As diffusion along the Σ11 (113)[1-10] symmetric tilt grain boundary in fcc Ir by PBEsol (remark: the same calculation in r2SCAN missed its lab check) => segregation energy from its most stable site in bulk Ir (negative if bound) -0.83 eV